First-principles data

With r2SCAN, we obtain for Pb2MgWO6 in Pnma a frequency of the most intense IR-active phonon of 238 1/cm, an infrared intensity IIR of the strongest IR-active phonon of 1727 km/mol, a summed IR intensity ΣI_IR of 10540 km/mol and a highest polar LO phonon frequency of 867 1/cm.

With r2SCAN, we obtain for InAlN2 in Pna21 a maximum longitudinal piezoelectric modulus e of 1.20 C m⁻², a maximum longitudinal piezoelectric strain coefficient of 5.4 pC/N, a maximum piezoelectric strain constant in shear of 7.4 pC/N, a hydrostatic piezoelectric strain coefficient (magnitude) of 0.0 pC/N, a longitudinal piezoelectric g constant maximised over direction of 49.5 mV m/N and a highest electromechanical coupling constant K² (thickness mode) of 4.3 %.

Calculations on Cr2CuO6 in P-1 with r2SCAN+U yield a computed minimum vertical gap between the valence and conduction bands of 0.62 eV.

With HSE06+SOC, we obtain for holes in SrGeTeO6 in P312 (remark: The holes are so heavy that they may hop rather than move in bands, which the calculation assumes) a Seebeck coefficient α for a doping density of 1e+18/cm³ at 900 K of 918 uV/K, a Seebeck coefficient α for a doping density of 1e+19/cm³ at 900 K of 720 uV/K, a Seebeck coefficient α for a doping density of 1e+20/cm³ at 900 K of 522 uV/K and a Seebeck coefficient α for a doping density of 1e+21/cm³ at 900 K of 324 uV/K.

With r2SCAN, we obtain for BaAlH5 in Pna21 an elastic constant C44 of 23.7 GPa, an elastic constant C55 of 35.7 GPa and an elastic constant C66 of 29.0 GPa.

Calculations on In2Te2S in Imm2 (at 600 K) with r2SCAN+rVV10 yield a lattice thermal conductivity along the a axis within a single 100 nm grain of 1.4 W/mK, a lattice contribution to the thermal conductivity along b within one grain of size 100 nm of 0.97 W/mK and a lattice thermal conductivity κL of an individual 100 nm crystallite along the c axis of 0.59 W/mK.

Calculations on SnSr2Se3 in Immm with r2SCAN+rVV10 yield a formation energy from the elements of -1.71 eV/atom.

With r2SCAN, we obtain for NiCaSi2 in Cmcm a phonon energy ħω below which 50% of the resistivity ρ(77 K) arises of 14 meV.